According to r²SCAN on r²SCAN+rVV10 geometries, one N2 molecule in amorphous Y2O3 (remark: not checked against measurements; a learned potential made the glass; in some cells the gas is partly an ion, which semilocal DFT favours, or a lower path may be missing, or counted from a lower form of the glass, or one of the path's saddles is unconfirmed, so the barrier may be too low) has an activation energy for diffusion, from the most stable site to the top of the easiest path through the glass (median of 5 cells) of 2.51 eV.